Computed values

SG4 run on Sb4Te3 [R-3m, No. 166], +3.6% shear strain between [11-20] and [0001] finished: strain energy = 6.138 meV atom⁻¹, tangential stress = 1.794 GPa
CHGNet 0.3.0 (machine-learned potential) run on AlCaPt2Sn [P4/nmm, No. 129], +2% uniaxial strain along [110], other dimensions held finished: strain energy = 1.906 meV atom⁻¹, uniaxial stress σ (positive in tension) = 1.434 GPa
DFT (PBEsol) run on α-quartz SiO2 [P3221], +3% shear strain between [0001] and [11-20] finished: strain energy = 1.909 meV atom⁻¹, tangential stress = 1.573 GPa
MACE-MPA-0 (machine-learned potential) run on Zn2SbTi3O8 [R-3m], +2% biaxial strain in the (10-10) plane, other dimensions held finished: strain energy = 8.037 meV atom⁻¹, average in-plane stress (tensile positive) = 4.749 GPa
r2SCAN meta-GGA run on Cd5Sc4Ti [P4/mmm, No. 123], +1% biaxial strain in the (110) plane, other dimensions held (remark: doubtful) finished: strain energy = 2.462 meV atom⁻¹, average in-plane stress (tensile positive) = 1.785 GPa
DFT (PBEsol) run on anticotunnite Li2O, +0.75% uniaxial strain along [001] finished: strain energy = 0.074 meV atom⁻¹, uniaxial stress σ (positive in tension) = 1.011 GPa
r2SCAN+D3(BJ) run on PdPt5S12 [C2/m, No. 12], -0.8% uniaxial strain along [100] finished: strain energy = 0.604 meV atom⁻¹, uniaxial stress σ (positive in tension) = -1.227 GPa
SevenNet-0 (machine-learned potential) run on Te4Zr5 [I4/m, No. 87], -1.6% biaxial strain in the (001) plane finished: strain energy = 3.450 meV atom⁻¹, average in-plane stress (tensile positive) = -1.428 GPa
MACE-MPA-0 (machine-learned potential) run on Mn2CoAl [F-43m], -1.5% biaxial strain in the (110) plane finished: strain energy = 4.900 meV atom⁻¹, average in-plane stress (tensile positive) = -4.613 GPa
PET-OMat-S (machine-learned potential) run on hexagonal La2O3 [P-3m1], +2% uniaxial strain along [11-20], other dimensions held finished: strain energy = 3.822 meV atom⁻¹, uniaxial stress σ (positive in tension) = 3.632 GPa
DFT (PBEsol) run on Ge6Se5Te [C2/m, No. 12], -1.5% uniaxial strain along [100] finished: strain energy = 1.326 meV atom⁻¹, uniaxial stress σ (positive in tension) = -1.187 GPa
PET-MAD-S 1.6+D3(BJ) (machine-learned potential) run on Cr2GaNaO8 [C2/m, No. 12], +3.6% biaxial strain in the (100) plane, other dimensions held finished: strain energy = 13.69 meV atom⁻¹, average in-plane stress (tensile positive) = 4.284 GPa
MACE-MPA-0 (machine-learned potential) run on Ni6SiV [P4/mmm, No. 123], +0.8% uniaxial strain along [100] finished: strain energy = 0.478 meV atom⁻¹, uniaxial stress σ (positive in tension) = 1.741 GPa
MEAM (force field) run on Pd3Cu7 [C2/m], +2.4% uniaxial strain along [001] finished: strain energy = 2.675 meV atom⁻¹, uniaxial stress σ (positive in tension) = 2.779 GPa
r2SCAN meta-GGA run on Au2CuAgIn4Te8 [Amm2], +2% biaxial strain in the (001) plane finished: strain energy = 3.554 meV atom⁻¹, average in-plane stress (tensile positive) = 0.864 GPa
PET-OMAD-S (machine-learned potential) run on HfN8Ti6Zr [Fmmm, No. 69], +3% shear strain between [100] and [010] finished: strain energy = 3.082 meV atom⁻¹, tangential stress = 3.335 GPa
MACE-MPA-0 (machine-learned potential) run on Ba2SrTi3O9 [Amm2], -4.5% biaxial strain in the (010) plane finished: strain energy = 58.42 meV atom⁻¹, average in-plane stress (tensile positive) = -17.54 GPa
SevenNet-0 (machine-learned potential) run on CoNi4PtW6 [Amm2, No. 38], -1.5% biaxial strain in the (100) plane finished: strain energy = 7.608 meV atom⁻¹, average in-plane stress (tensile positive) = -5.803 GPa
DFT (PBEsol) run on TiCo5 [F-43m], +2.25% biaxial strain in the (001) plane, other dimensions held (remark: doubtful) finished: strain energy = 14.98 meV atom⁻¹, average in-plane stress (tensile positive) = 9.539 GPa
rVV10 run on C20H16Br2 [P-1], -1.5% biaxial strain in the (001) plane finished: strain energy = 0.345 meV atom⁻¹, average in-plane stress (tensile positive) = -0.382 GPa
r2SCAN meta-GGA run on C3Cr2Lu2 [C2/m, No. 12], +1.6% biaxial strain in the (100) plane, other dimensions held (remark: doubtful) finished: strain energy = 7.160 meV atom⁻¹
DFT (PBEsol) run on Pb2SSn4Te5 [P3m1, No. 156], -3% uniaxial strain along [11-20] finished: strain energy = 4.338 meV atom⁻¹, uniaxial stress σ (positive in tension) = -1.417 GPa
r2SCAN meta-GGA run on NaAgI6 [P-1], +0.75% biaxial strain in the (001) plane finished: strain energy = 0.205 meV atom⁻¹, average in-plane stress (tensile positive) = 0.099 GPa
r2SCAN meta-GGA run on Ga2Se2Te [I41md, No. 109], +1.5% biaxial strain in the (001) plane, other dimensions held finished: strain energy = 2.482 meV atom⁻¹, average in-plane stress (tensile positive) = 1.005 GPa
PET-OMat-S (machine-learned potential) run on AlTeS [P21/c], +1.5% shear strain between [010] and [001] finished: strain energy = 1.157 meV atom⁻¹, tangential stress = 1.011 GPa
PET-OMAD-S (machine-learned potential) run on IrO4W [Cmmm, No. 65], -0.5% biaxial strain in the (100) plane finished: strain energy = 0.940 meV atom⁻¹, average in-plane stress (tensile positive) = -2.858 GPa
r2SCAN meta-GGA run on Ba3HfO9Ti2 [Amm2, No. 38], -1.5% biaxial strain in the (010) plane (remark: doubtful) finished: strain energy = 7.002 meV atom⁻¹
WC run on Au3InBi [P3m1], +2% biaxial strain in the (0001) plane (remark: doubtful) finished: strain energy = 7.311 meV atom⁻¹
rVV10 run on C12H12Br4CuN2 [P-1, No. 2], -0.8% biaxial strain in the (100) plane finished: strain energy = 0.209 meV atom⁻¹, average in-plane stress (tensile positive) = -0.206 GPa
PET-MAD-S 1.6 (machine-learned potential) run on CuHfLiS4Zn [P222, No. 16], +1% uniaxial strain along [010] finished: strain energy = 0.227 meV atom⁻¹, uniaxial stress σ (positive in tension) = 0.356 GPa
PET-OMAD-S (machine-learned potential) run on Be3N2 [P63/mmc, No. 194], -1.5% biaxial strain in the (0001) plane finished: strain energy = 5.679 meV atom⁻¹, average in-plane stress (tensile positive) = -9.194 GPa
DFT (PBEsol) run on CsI3In [R-3, No. 148], +0.75% biaxial strain in the (0001) plane finished: strain energy = 0.337 meV atom⁻¹, average in-plane stress (tensile positive) = 0.195 GPa